DFT results

compound; space group; theory; remark; 589 nm extinction coefficient
tin diselenide; P6₃/mmc; r2SCAN; doubtful; 1.742